| Formula | Space group | Case | Functional | Remark | Result |
|---|---|---|---|---|---|
| SrMg6La5 | - | (001) film, about 8 Å thick ({110} on the underlying cubic axes) | MVS | doubtful | D(E) averaged from about 0.2 eV below to about 0.2 eV above EF 1.132 states/eV per atom |
| ScAu2AgGa2 | P-3m1 | - | DFT (PBEsol) | - | D(E) averaged from about 0.2 eV below to about 0.2 eV above EF 0.475 states/eV per atom; VRH shear modulus G 34.07 GPa; Young's modulus (Voigt–Reuss–Hill average) 93.02 GPa; c11 199.0 GPa; c12 116.0 GPa; c13 78.55 GPa |
| Mo4V | R-3m, no. 166 | (0001)-oriented surface, slab thickness = 8.9 Å | r2SCAN meta-GGA | - | D(E) averaged from about 0.2 eV below to about 0.2 eV above EF 0.909 states/eV per atom |
| Ru2Ir3Co2 | C2/m | - | vdW-DF-cx | - | D(E) averaged from about 0.2 eV below to about 0.2 eV above EF 1.245 states/eV per atom; near-EF spin polarization -1.86 %; largest atomic spin magnetic moment 1.117 μ_B |
| SnAuSc | - | (10-10)-oriented film, film thickness ~8 Å, plane indexed on the ordered lattice | DFT (PBEsol) | - | D(E) averaged from about 0.2 eV below to about 0.2 eV above EF 0.681 states/eV per atom |
| SnHf4C2Se | P-6m2, no. 187 | (11-20)-oriented surface, slab thickness = 6.7 Å | HSE06 hybrid DFT | - | D(E) averaged from about 0.2 eV below to about 0.2 eV above EF 0.363 states/eV per atom |
| AuPdCa2 | - | (110)-oriented film, roughly 10 Å in thickness, outermost Ca sites occupied by Ba | MS-B86bl | - | D(E) averaged from about 0.2 eV below to about 0.2 eV above EF 0.586 states/eV per atom |
| TaZrC2 | - | (010)-oriented film, ~9 Å thick | r2SCAN meta-GGA | - | D(E) averaged from about 0.2 eV below to about 0.2 eV above EF 0.187 states/eV per atom |